Calculated properties

With r²SCAN on r²SCAN+rVV10 geometries, we obtain for one Kr atom in a-SiN:H with 20 at.% H (Si44N62H26 model) (remark: not checked against measurements; the glass is a bond-switching model) a median permeation barrier over 5 cells (highest point on the lowest-barrier path through the glass, relative to the free gas) of 4.59 eV and an overall diffusion barrier along the optimal minimum-energy path (MEP) through the glass, referenced to the lowest-energy site (5-cell median) of 3.53 eV.

With rev-vdW-DF2 on r²SCAN+rVV10 geometries, we obtain for one Kr atom in organosilicate glass (SiCOH) with one methyl group to three Si (modelled as Si30C10O55H30) (at one cell's bottleneck, centred 1.23 Å from the nearest atom of the undisturbed glass, closest contact Kr to H 2.73 Å) (remark: not checked against measurements; the glass is a bond-switching model) a permeation barrier (highest point on the lowest-barrier path through the glass, relative to the free gas) of 0.72 eV and an energy barrier for diffusion along the easiest path through the glass (highest point minus lowest-energy site) of 1.01 eV.

Calculations on one He atom in amorphous Zr2Al2O7 (at one cell's bottleneck, in a ring of 2 Al, 2 Zr and 4 O atoms, centred 1.61 Å from the nearest atom of the undisturbed glass, closest contact He to O 2.04 Å) with r²SCAN+rVV10 (remark: not checked against measurements; a learned potential made the glass; bonds of the glass change) yield a permeation barrier (highest point on the lowest-barrier path through the glass, relative to the free gas) of 2.09 eV, an energy barrier for diffusion along the easiest path through the glass (highest point minus lowest-energy site) of 1.98 eV and a zero-point energy correction to the permeation barrier of 0.09 eV.

Calculations on one Ar atom in TiO2 in the amorphous state with PBE0-D3(BJ) on r²SCAN+rVV10 geometries (remark: not checked against measurements; a learned potential made the glass; in some cells the gas only turns or shifts at the saddle, or the barrier is only a lower bound for its path, or a lower path may be missing, or what the saddle joins is unconfirmed, or the top is approximate, as no saddle converged) yield a median permeation barrier over 5 cells (highest point on the lowest-barrier path through the glass, relative to the free gas) of 4.08 eV and an overall diffusion barrier along the optimal minimum-energy path (MEP) through the glass, referenced to the lowest-energy site (5-cell median) of 3.35 eV.

With PBE0-D3(BJ) on r²SCAN+rVV10 geometries, we obtain for one He atom in porous organosilicate glass (SiCOH) with two methyl groups to three Si (modelled as Si27C18O45H54) (at one cell's bottleneck, centred 2.95 Å from the nearest atom of the undisturbed glass, closest contact He to H 2.96 Å) (remark: not checked against measurements; the glass is a bond-switching model) a permeation barrier (highest point on the lowest-barrier path through the glass, relative to the free gas) of -0.02 eV and an energy barrier for diffusion along the easiest path through the glass (highest point minus lowest-energy site) of 0.01 eV.

Calculations on one HCl molecule in amorphous SiO2 with one OH group per six Si atoms (Si36O75H6 model) with PBE0-D3(BJ) on r²SCAN+rVV10 geometries (remark: not checked against measurements; the glass is a bond-switching model; in some cells the top is approximate, as no saddle converged, or a lower path may be missing) yield a median permeation barrier over 5 cells (highest point on the lowest-barrier path through the glass, relative to the free gas) of 0.79 eV and an overall diffusion barrier along the optimal minimum-energy path (MEP) through the glass, referenced to the lowest-energy site (5-cell median) of 1.18 eV.

With PBE0-D3(BJ) on r²SCAN+rVV10 geometries, we obtain for one H2 molecule in sp²-bonded amorphous BN (at one cell's bottleneck, in a ring of 7 B and 7 N atoms, centred 2 Å from the nearest atom of the undisturbed glass, closest contact H to N 1.93 Å) (remark: not checked against measurements; the glass is a bond-switching model; for the intact gas, which may also react with the glass) a permeation barrier (highest point on the lowest-barrier path through the glass, relative to the free gas) of 1.38 eV and an energy barrier for diffusion along the easiest path through the glass (highest point minus lowest-energy site) of 1.57 eV.

Calculations on one CO molecule in Si4O5N2 in the amorphous state (at one cell's bottleneck, in a ring of 6 Si, 3 N and 3 O atoms, centred 2.05 Å from the nearest atom of the undisturbed glass, closest contact O to O 2.47 Å) with r²SCAN+rVV10 (remark: not checked against measurements; a learned potential made the glass; for the intact gas, which may also react with the glass) yield a permeation barrier (highest point on the lowest-barrier path through the glass, relative to the free gas) of 1.24 eV, an energy barrier for diffusion along the easiest path through the glass (highest point minus lowest-energy site) of 1.58 eV and a zero-point energy correction to the permeation barrier of 0.07 eV.

Calculations on one triplet O2 molecule in C96H54 model of a-C:H at 36 at% H (at one cell's bottleneck, centred 1.8 Å from the nearest atom of the undisturbed glass, closest contact O to H 1.86 Å) with rev-vdW-DF2 on r²SCAN+rVV10 geometries (remark: not checked against measurements; the glass is a bond-switching model; the search can miss sites where the gas takes an electron or reacts; another electronic state may be lower; a lower path may be missing) yield a permeation barrier (highest point on the lowest-barrier path through the glass, relative to the free gas) of 0.86 eV and an energy barrier for diffusion along the easiest path through the glass (highest point minus lowest-energy site) of 1.26 eV.

Calculations on one triplet O2 molecule in Si28B6P4O75 model of BPSG with three B and two P for every 14 Si (at one cell's bottleneck, in a ring of 4 Si, 1 B, 2 P and 7 O atoms, centred 1.82 Å from the nearest atom of the undisturbed glass, closest contact O to O 2.43 Å) with rev-vdW-DF2 on r²SCAN+rVV10 geometries (remark: not checked against measurements; the glass is a bond-switching model; the search can miss sites where the gas takes an electron or reacts) yield a permeation barrier (highest point on the lowest-barrier path through the glass, relative to the free gas) of 1.16 eV and an energy barrier for diffusion along the easiest path through the glass (highest point minus lowest-energy site) of 1.42 eV.

Calculations on one NO molecule in a-SiOCN (11 at.% H, Si40O40N18C10H14 supercell) (at one cell's bottleneck, in a ring of 10 Si, 2 C, 2 N and 6 O atoms, centred 2.16 Å from the nearest atom of the undisturbed glass, closest contact N to O 2.30 Å) with PBE0-D3(BJ) on r²SCAN+rVV10 geometries (remark: not checked against measurements; the glass is a bond-switching model; the search can miss sites where the gas takes an electron or reacts) yield a permeation barrier (highest point on the lowest-barrier path through the glass, relative to the free gas) of 0.53 eV and an energy barrier for diffusion along the easiest path through the glass (highest point minus lowest-energy site) of 0.86 eV.

With PBE0-D3(BJ) on r²SCAN+rVV10 geometries, we obtain for one Ne atom in densified amorphous SiO2 (at one cell's bottleneck, centred 1.93 Å from the nearest atom of the undisturbed glass, closest contact Ne to O 2.20 Å) (remark: not checked against measurements; the glass is a bond-switching model) a permeation barrier (highest point on the lowest-barrier path through the glass, relative to the free gas) of 1.29 eV and an energy barrier for diffusion along the easiest path through the glass (highest point minus lowest-energy site) of 1.20 eV.

Calculations on one H2 molecule in ZrO2 in the amorphous state (at one cell's bottleneck, in a ring of 4 Zr and 4 O atoms, centred 1.55 Å from the nearest atom of the undisturbed glass, closest contact H to O 1.33 Å) with r²SCAN+rVV10 (remark: not checked against measurements; a learned potential made the glass; for the intact gas, which may also react with the glass) yield a permeation barrier (highest point on the lowest-barrier path through the glass, relative to the free gas) of 1.64 eV, an energy barrier for diffusion along the easiest path through the glass (highest point minus lowest-energy site) of 1.61 eV and a zero-point energy correction to the permeation barrier of 0.16 eV.

Calculations on one Ne atom in amorphous SiBCN with 8% H (modelled as Si28B24N54C8H10) (at one cell's bottleneck, in a ring of 4 Si, 3 B and 7 N atoms, centred 1.85 Å from the nearest atom of the undisturbed glass, closest contact Ne to N 2.25 Å) with r²SCAN+rVV10 (remark: not checked against measurements; the glass is a bond-switching model) yield a permeation barrier (highest point on the lowest-barrier path through the glass, relative to the free gas) of 1.58 eV, an energy barrier for diffusion along the easiest path through the glass (highest point minus lowest-energy site) of 1.77 eV and a zero-point energy correction to the permeation barrier of 0.04 eV.

With r²SCAN+rVV10, we obtain for one CH4 molecule in amorphous hydrogenated silicon with 10 at.% hydrogen content (simulated as H12Si108) (at one cell's bottleneck, in a ring of 16 Si atoms, centred 1.46 Å from the nearest atom of the undisturbed glass, closest contact H to H 1.82 Å) (remark: not checked against measurements; a learned potential made the glass) a permeation barrier (highest point on the lowest-barrier path through the glass, relative to the free gas) of 2.15 eV, an energy barrier for diffusion along the easiest path through the glass (highest point minus lowest-energy site) of 1.92 eV and a zero-point energy correction to the permeation barrier of 0.12 eV.

With rev-vdW-DF2 on r²SCAN+rVV10 geometries, we obtain for one H2 molecule in Al3O3N in the amorphous state (remark: not checked against measurements; a learned potential made the glass; for the intact gas, which may also react with the glass) a median permeation barrier over 5 cells (highest point on the lowest-barrier path through the glass, relative to the free gas) of 2.20 eV and an overall diffusion barrier along the optimal minimum-energy path (MEP) through the glass, referenced to the lowest-energy site (5-cell median) of 1.83 eV.